DFT results

Crystal & Space group & Theory & Calculated E$_{g}$ (direct) [eV] & Calculated SOC-corrected band gap [eV] \\
\hline
SrMo2O4(PO4)2 & P21/c & HSE06 & 4.49 & 4.40 \\